Simulation summary

According to RPBE on PBEsol geometries, Hf solute substituting for Cu at the edge dislocation with Burgers vector 1/2⟨110⟩ in Cu (copper) (Fm-3m) (b = 1/2⟨110⟩, line direction ⟨112⟩, slip plane (111), defect spacing of 8.7 Å along the line) (remark: the same calculation in r2SCAN missed its lab check) has an Eb to the dislocation, positive if attractive of 0.42 eV.